## ilmenite nickel titanate, substitutional W impurity at the Ti site, 1 out of 8
AM05 results
remark: not the ground state; doubtful: it includes the strain energy of another functional's geometry
substitution energy: 3.25 eV

## MgZr, (001) film, about 10 Å thick ({100} on the underlying cubic axes), with Ag for the outermost Mg
HSE06 results
theoretical band gap: 0.00 eV